Calculated properties

PBEsol run on Au2CdGeS4 (space group Pmn2_1, orthorhombic), (100) biaxial strain, ε = +1.6% finished: volume per atom = 22.6 Å³ per atom
MACE-MPA-0 (machine-learned potential) run on BaCaMnCoO5 (space group I4/mmm, tetragonal), uniaxial strain ∥ [001]: +1% finished: volume per atom = 13.2 Å³ per atom
Stillinger-Weber (force field) run on CdHg3Te4 (space group I-42m, tetragonal), (100) biaxial strain, ε = -2% finished: volume per atom = 33.2 Å³ per atom
PBEsol run on Fe3CuPtNi7 (space group Pmmm, orthorhombic) finished: volume per atom = 11.2 Å³ per atom
Stillinger-Weber (force field) run on Hg2Zn3Se3Te2 (space group R3m, rhombohedral) finished: volume per atom = 26.8 Å³ per atom
optB88-vdW run on HfSnSe4 (space group P-3m1) finished: volume per atom = 26.7 Å³ per atom
PBEsol run on Ta6CuAu (space group P4/mmm, tetragonal) finished: volume per atom = 16.8 Å³ per atom
r2SCAN run on BiNiO3 (space group R3c), +1% uniaxial strain along [0001] finished: volume per atom = 11.3 Å³ per atom